ordered Hf0.5Zr0.5O2 (#7), tantalum-for-hafnium substitution complexed with hydrogen at an interstitial site, polar orthorhombic phase, Hf and Zr in alternate (001) planes, charge -1, spin 1/2, about C1 symmetry, nucleus: Zr with 7 O at 2.03 to 2.27 Å, 3.42 Å from the atom with the most spin
functional: DFT-HSE06
Voronoi spin population of the atom: 0.009 electrons
PAW-sphere s spin population of the atom: 0.003 electrons
d-projected spin magnetization within the atom's PAW sphere: 0.007 electrons